Compound  Space group  System  Functional  Result
Ba2ZnN2  I4/mmm  temperature: 600, bands: hse06, carriers: electrons, doping: 19  strained cells' levels (r2SCAN, without spin-orbit coupling)  deformation potential Ξ of the conduction band 3.9 eV
ZrTi4Sn3O16  Pc  (410) surface  r2SCAN  specific surface energy 1.30 J/m2
trigonal Ge7Mg2Ni9  P-3m1  -  PBEsol  enthalpy of formation -0.34 eV atom⁻¹
monoclinic As2BeFe2  P21/m  -  r2SCAN  mean atomic volume 16.1 Å³/atom
hexagonal Lu2NiP2  P63/mmc  -  r2SCAN  enthalpy of formation -1.48 eV atom⁻¹
orthorhombic HfO4Ti  Pbcn  -  r2SCAN  volumetric mass density 7.10 g/cc; energy relative to the most stable decomposition products 51 meV/atom; cohesion energy 7.25 eV atom⁻¹
trigonal KO3Tl5  P31m  -  HSE06  assured hole complexity factor calculated with the HSE06 hybrid functional 5.4; assured m*_DOS,h (HSE06) 1.92 m_0; n-type Fermi surface complexity factor N_v*K* from HSE06 1.3; effective mass m* of electrons along the axis of smallest mass from the HSE06 hybrid functional 0.17 m_0; m_e* (HSE06, heaviest direction) 0.34 m_0; minimum vertical separation between the two lowest conduction bands near the CBM (HSE06) 0.78 eV
PtSbAs  Pca21  (001) surface  r2SCAN  specific surface energy 1.00 J/m2
scheelite-type SrMoO4  I41/a  -  r2SCAN  magnetic moment per atom 0.00 μB/atom
triclinic BF6NO  P1  -  r2SCAN+rVV10  mean atomic volume 11.5 Å³/atom
orthorhombic F2HY  Pnma  -  r2SCAN  magnetic moment per atom 0.00 μB/atom
monoclinic AlCu8Ge  P21  -  r2SCAN  volumetric mass density 8.24 g/cc; energy relative to the most stable decomposition products 20 meV/atom; cohesion energy 3.92 eV atom⁻¹; DOS at the Fermi level 0.18 per eV per atom
orthorhombic AuKRbSb  Pmmn  -  r2SCAN+rVV10  volumetric mass density 5.30 g/cc; energy relative to the most stable decomposition products 6 meV/atom; cohesion energy 2.67 eV atom⁻¹
BaIrO3  C2/c  -  Meep, on r2SCAN  photomask dense-line image contrast 100 %; mask-induced best-focus difference between two pitches 11.2 nm
tetragonal Ge4Mg3Pb4S16Tl2  I-42d  temperature: 300  Boltzmann equation in r2SCAN  mean κ_lat at T = 300 K obtained by solving the phonon Boltzmann equation with r2SCAN force constants 0.34 W/(m K); lowest directional κ_L at 300 K (r2SCAN, phonon BTE) 0.33 W/(m K); anisotropy factor κ_lat(max)/κ_lat(min) at T = 300 K from the BTE with the r2SCAN meta-GGA 1.03; r2SCAN average phonon linewidth-to-frequency ratio at 300 K 7.8 %; relative coherence contribution to the lattice thermal conductivity at 300 K (r2SCAN) 74 %
orthorhombic B2RuV  Pmc21  -  r2SCAN  rigidity modulus 142 GPa; Young modulus 364 GPa
Te3O8  C2  temperature: 300  Boltzmann equation in the hybrid HSE06  average κ_L at 300 K (HSE06, BTE) 8.02 W/(m K); κ_L along the lowest-κ_L direction (HSE06, 300 K) 4.11 W/(m K); lattice thermal conductivity anisotropy κ_max/κ_min at 300 K (HSE06) 2.5; mean relative phonon linewidth at 300 K (HSE06) 1.1 %; coherence fraction κ_C/κ_L at 300 K (HSE06, BTE) 3.76 %
orthorhombic CsCuPrTe3  Cmcm  (1 5 2) surface  r2SCAN+rVV10  WF 4.47 eV
tetragonal Ba13O12  I4/m  -  r2SCAN, from the optical spectrum  Drude plasma frequency 2.04 eV
orthorhombic NbO3Y  Pca21  -  r2SCAN+rVV10  volumetric mass density 6.02 g/cc; energy relative to the most stable decomposition products -35 meV/atom; cohesion energy 7.28 eV atom⁻¹
SrAlH5  P212121  -  DD-RSH-CAM with spin-orbit coupling  offset of the lowest direct gap above the band gap calculated with DD-RSH-CAM 0.10 eV
hexagonal C3Nb3Si  P63/mmc  -  phonons alone in r2SCAN, at 300 K  r2SCAN electron mean free path at 300 K 3.2 nm
rhombohedral Bi3Ge3LaS3Se9  R3c  -  r2SCAN  enthalpy of formation -0.60 eV atom⁻¹
hexagonal AlBO3  P6322  temperature: 300, grain: 20  Boltzmann equation in PET-MAD, on a structure that the potential relaxed and DFT didn't  directionally averaged lattice contribution to the thermal conductivity at 300 K (MLFF + BTE) 26.47 W/(m K); phonon thermal conductivity in the direction of highest conductivity at 300 K from Boltzmann transport calculations with an ML potential 27.31 W/(m K); min. principal κ_L (300 K, BTE, MLIP) 26.06 W/(m K); κ_L anisotropy (max/min) at 300 K from the phonon BTE with an ML potential 1.05; MLIP-BTE average κ_lat at 300 K with no isotope scattering 26.76 W/(m K); average phonon linewidth as a percentage of frequency at 300 K from a BTE calculation with a machine learning potential (MLP) 0.78 %
W3Mo  Pm-3n  (211) surface  r2SCAN  specific surface energy 3.62 J/m2
monoclinic O5TaV  P21/c  -  r2SCAN+U  calculated minimum direct band gap 2.65 eV
cubic MnTaTe  F-43m  -  DD-RSH-CAM with spin-orbit coupling  calculated bandgap energy 0.74 eV
Ti2VN3  P-3m1  -  r2SCAN  volumetric mass density 5.59 g/cc; energy relative to the most stable decomposition products 28 meV/atom; cohesion energy 6.45 eV atom⁻¹; DOS at the Fermi level 0.41 per eV per atom
tetragonal HfO10Ta2Te  I-4m2  (0 0 1) surface  r2SCAN  specific surface energy 1.28 J/m2
orthorhombic NiP2  Pbca  -  r2SCAN  bulk elastic modulus 155 GPa
tetragonal Ge3NiP4  I-42m  -  r2SCAN  bulk elastic modulus 92 GPa
orthorhombic OsRuW  Ama2  (1 1 3) surface  r2SCAN  specific surface energy 3.12 J/m2